Calculations on Ba2YO3F(100) surface (P4/nmm) (film thickness 8.7 Å) with HSE06 yield an ionization energy of 4.56 eV.

Calculations on a sheet of Ge2PtSe2Te2 (C2/m) (1 layer) with r²SCAN+rVV10 yield an ionization energy of 5.67 eV.

With r2SCAN, we obtain for FeTeO3F(001) surface (P2_1/c) (film thickness 12.3 Å) (remark: not the ground state) an ionization energy of 5.83 eV.

With LDA, we obtain for InGa2Al3P6(100) surface (C2) (film thickness 11.7 Å) an ionization energy of 5.72 eV.

With BLYP, we obtain for the (100) surface of InAlSe2 (C2/c) (12.0 Å film) an ionization energy of 4.92 eV.

With PBEsol, we obtain for Cd3S2Se(010) surface (Cc) (film thickness 3.6 Å) an ionization energy of 5.69 eV.

Calculations on BaBiS2F(100) surface (P4/nmm) (film thickness 6.3 Å) with r2SCAN yield an ionization energy of 4.24 eV.

Calculations on Ac2S2Te(11-20) surface (P-3m1) (film thickness 9.7 Å) with HISS yield an ionization energy of 5.10 eV.

Calculations on CsNa2F3(010) surface (Immm) (film thickness 9.1 Å) with HSE06 yield an ionization energy of 7.50 eV.

With HSE06, we obtain for Cs2OsCl5Br(100) surface (I4mm) (film thickness 10.9 Å) an ionization energy of 6.23 eV.

With PBEsol, we obtain for a (100) film of TiGeO4 (about 9 Å thick (on the ordered crystal's own axes), with Hf for the outermost Ti) an ionization energy of 6.34 eV.

With r²SCAN+D3(BJ), we obtain for a freestanding sheet of ZrSHBr (R3m) (2 layers thick) (remark: doubtful) an ionization energy of 7.01 eV.